First-principles data

## Pd21Ge8 (space group I41/a), (101) surface, ending in Pd over Pd3Ge
r²SCAN results
surface energy: 1.45 J/m^2

## (011)-oriented KH3S2O8 surface (space group P2_1/c), top layer 2 O, then H
r²SCAN results
surface energy: 0.18 J/m^2

## (001)-oriented CrAlMnO4 spinel surface (space group Imma), top layer half a layer of Mn, then 2 O and 2 Al, from the bulk band edges
HSE06 results
CBM depth below vacuum: 2.11 eV

## m-zirconium oxide, In(Zr)
HSE06 results
spin magnetic moment in the 0 charge state: 1 μB
spin magnetic moment in the -1 charge state: 0 μB